Crystal	System	Method	Remark	Result
OH-terminated amorphous SiO2 (4.1 OH nm⁻²)	reaction O-H* + HfCp(NMe2)3 → O-Hf(C5H5)(NMe2)2* + HNMe2 (HfCp(NMe2)3 = (cyclopentadienyl)tris(dimethylamido)hafnium) at a full inhibitor layer of butyl(dimethylamino)dimethylsilane (bound by SiMe2(nBu)(NMe2) + H* → SiC6H15* + C2H7N; 2.1 per nm²), 1.45 nm² cell, gas at 10 Pa	transition-state theory on r2SCAN+rVV10	not checked against measurements; a spectator ligand has slipped on or left its metal; an unconfirmed saddle; one patch of a glass that a learned potential made; the separated products may be too high; the slab has a lower form; with estimated vibrations	common logarithm of the net per-site reaction rate in s⁻¹ at 150 °C, competition from other reactions ignored -7.4; common logarithm of the net per-site reaction rate in s⁻¹ at 250 °C, competition from other reactions ignored -6.8; common logarithm of the net per-site reaction rate in s⁻¹ at 350 °C, competition from other reactions ignored -6.4
amorphous OsAl (a-OsAl)	melt-quenched	r2SCAN on PBEsol geometries	a learned potential made the glass	g(EF) 0.53 states/(eV atom); energy above the Pm-3m crystal 0.332 eV/atom